According to PBEsol, orthorhombic CrNbS₄ [Cmmm, orthorhombic] (under uniaxial strain of +2% in the [001] direction, other dimensions fixed) has a density of states within about 0.2 eV of the Fermi level of 0.480 states/eV per atom, a spin polarisation near the Fermi level of 32.28 %, a largest spin moment on one atom of 2.235 μB, an energy relative to the unstrained cell of 2.872 meV/atom and a uniaxial stress, positive in tension of 2.860 GPa.

According to vdW-DF-cx, A15 Nb₃Ga has a density of states within about 0.2 eV of the Fermi level of 1.544 states/eV per atom.

At the PBE level, orthorhombic InBPSb [Pmm2, orthorhombic] shows a density of states within about 0.2 eV of the Fermi level of 0.456 states/eV per atom and a mean Fermi velocity of 6.815 10⁵ m/s.

According to WC, B2 MgLa [Pm3̄m, cubic] has a density of states within about 0.2 eV of the Fermi level of 0.983 states/eV per atom and a mean Fermi velocity of 3.742 10⁵ m/s.

At the LDA level, tetragonal CoNiAl₂ [P4/mmm, tetragonal] (P = 4 GPa) shows a density of states within about 0.2 eV of the Fermi level of 0.533 states/eV per atom and a mean Fermi velocity of 4.024 10⁵ m/s.

According to PBE, monoclinic ordered NbAs₀.₂₅P₀.₇₅ [C2, monoclinic] (remark: doubtful) has a density of states within about 0.2 eV of the Fermi level of 0.126 states/eV per atom.

At the LAK level, hexagonal SrHgBi [P6₃/mmc, hexagonal] shows a density of states within about 0.2 eV of the Fermi level of 0.444 states/eV per atom.

According to PBE, orthorhombic GeTiCSn [Pmm2, orthorhombic] (using the GePbCSn cell parameters) has a density of states within about 0.2 eV of the Fermi level of 0.824 states/eV per atom, a mean Fermi velocity of 2.451 10⁵ m/s, a spin polarisation near the Fermi level of 24.30 % and a largest spin moment on one atom of 0.304 μB.

At the PBE level, Ag2NiSn [F-43m] shows a density of states within about 0.2 eV of the Fermi level of 0.473 states/eV per atom and a mean Fermi velocity of 7.112 10⁵ m/s.

According to PBE, tetragonal Cu₂GePSb [P4mm, tetragonal] (using the Cu₂GePAs cell parameters) has a density of states within about 0.2 eV of the Fermi level of 0.323 states/eV per atom.

According to PBEsol, tetragonal SrMgSi [P4/nmm, tetragonal] has a density of states within about 0.2 eV of the Fermi level of 0.108 states/eV per atom, a shear modulus (Hill average) of 32.84 GPa, a Young's modulus (Hill average) of 79.29 GPa, an elastic constant C11 of 94.55 GPa, an elastic constant C12 of 15.73 GPa and an elastic constant C13 of 28.73 GPa.

At the LDA (VWN) level, CaCu5-type SrCu₅ shows a density of states within about 0.2 eV of the Fermi level of 0.489 states/eV per atom.